First-principles data

- trigonal CsNaSn₂Sb₂ (P-3m1): GGA-PBEsol E_f -0.26 eV per atom
- monoclinic GaAl₂InAs₂PSb (Pm): WC E_f -0.26 eV per atom
- Zn2Al2O5 (Ima2): GGA-PBEsol E_f -2.26 eV per atom
- tetragonal MgScZr₂C (P4/mmm): HSE (remark: doubtful: it includes the strain energy of another functional's geometry) E_f -0.43 eV per atom
- monoclinic tungsten diphosphide (C2/m): GGA-PBEsol E_f -0.47 eV per atom
- NaKSe (F-43m): GGA-PBEsol E_f -1.02 eV per atom
- trigonal Ta₂W₂MoN₅ (P3m1): AM05 E_f -0.88 eV per atom
- hexagonal SrPt₃Si₂ (P6/mmm): TM E_f -0.84 eV per atom
- monoclinic CdHgZnSe₃ (Cc): PBEsol+D3(BJ) (remark: doubtful: it includes the strain energy of another functional's geometry) E_f -0.39 eV per atom
- tetragonal La₂CuAl₇ (P4mm): r²SCAN E_f -0.46 eV per atom
- rhombohedral Y₂SbSe (R-3m): WC E_f -1.55 eV per atom
- orthorhombic Li₃Nb₂VCo₃Al₃ (Imm2): HSE E_f -0.19 eV per atom
- SrCuSi (I41md): r2SCAN+SOC E_f -0.35 eV per atom
- rhombohedral BaSrPtGe (R3m): MACE-MPA-0 (machine-learned potential) E_f -0.69 eV per atom
- rhombohedral Ag₂TeCl₆ (R-3): rVV10 E_f -0.70 eV per atom
- L12 Ni₃Sn (Pm-3m): RPA@r2SCAN E_f -0.21 eV per atom; vs measured: Ni3Sn (LT, P63/mmc): formation enthalpy = -93.8 kJ/mol (298 K)
- triclinic AgZn₃InSe₅ (P1): GGA-PBEsol E_f -0.54 eV per atom
- Hg4SeSPo2 (I-4): GGA-PBEsol E_f -0.09 eV per atom
- orthorhombic BaYAuTe₃ (Cmcm): HSE E_f -1.46 eV per atom
- Zn2OS (Cm): GGA-PBEsol E_f -1.08 eV per atom
- orthorhombic MoTi₃N₄ (Pmmm): DFT-LDA (remark: doubtful: it includes the strain energy of another functional's geometry) E_f -2.00 eV per atom
- trigonal ZrTaSe₂Te₂ (P3m1): r2SCAN+rVV10 E_f -0.94 eV per atom
- tetragonal Al₄P₃As (P-4m2): PET-OMat-S (machine-learned potential) E_f -0.59 eV per atom
- orthorhombic Cs₂Ag₂TiTe₄ (C222): MS2 (remark: doubtful: it includes the strain energy of another functional's geometry) E_f -0.76 eV per atom
- orthorhombic NbRuIrCo (Pmmm): LAK (remark: doubtful: it includes the strain energy of another functional's geometry) E_f -0.20 eV per atom
- rhombohedral trinickel carbide (R-3c): GGA-PBEsol E_f 0.01 eV per atom; vs measured: Ni3C (hexagonal, R-3c): formation enthalpy = 36 kJ/mol (298 K)
- monoclinic Li₂HgSnSeTe₃ (Cm): GGA-PBEsol E_f -0.50 eV per atom
- Al2GeO5 (Cmcm): rev-vdW-DF2 (remark: doubtful: it includes the strain energy of another functional's geometry) E_f -2.67 eV per atom
- tetragonal CaCdF₄ (I4₁/amd): GGA-PBEsol E_f -3.06 eV per atom
- cubic Mn₂CoGa (F-43m): OFR2 (remark: doubtful: the run may have ended in a false, metastable or unconverged electronic or spin state) E_f -0.05 eV per atom
- monoclinic Zn₂Si₂Sb₃As (C2): DFT-LDA E_f 0.01 eV per atom
- rhombohedral LiSnAs (R-3m): r2SCAN+D3(BJ) (remark: doubtful: it includes the strain energy of another functional's geometry) E_f -0.45 eV per atom